Ca2BiMnO6 [P21/m] was studied in r²SCAN+U, where its electron mass (along b) equals 0.56 m_e, its electron mass (at 2° from the normal to the ab plane) equals 3.1 m_e and its electron mass (at 2° from a) equals 13 m_e.
Within r²SCAN+rVV10, C12H20MnN6O8S2 [C2/m] is found to have an electron mass (at 6° from c) of 2.7 m_e, an electron mass (along b) of 6.2 m_e and an electron mass (at 6° from the normal to the bc plane) of 10 m_e.
Within r²SCAN+rVV10, RbPaBr5 [C2/c] is found to have an electron mass (along c) of 4.9 m_e.
Within r²SCAN+rVV10, ordered K0.8Na0.2Cl [R-3m] is found to have an electron mass (in the ab plane) of 0.44 m_e and an electron mass (along c) of 0.45 m_e.
Within r²SCAN+U, orthorhombic perovskite CeLuO3 is found to have an electron mass (along b) of 9.2 m_e, an electron mass (along a) of 10 m_e and an electron mass (along c) of 17 m_e.
Within r²SCAN+rVV10, WTe2 [R3m] is found to have an electron mass (in the ab plane) of 0.43 m_e and an electron mass (along c) of 0.78 m_e.
Within r²SCAN+rVV10, C11H11NOS2 [P-1] is found to have an electron mass (at 8° from the normal to the bc plane) of 1.7 m_e and an electron mass (at 2° from b) of 5.3 m_e.
CaCuN [Cmcm] was studied in DFT (r2SCAN), where its electron mass (along c) equals 0.38 m_e, its electron mass (along a) equals 0.52 m_e and its electron mass (along b) equals 1.4 m_e.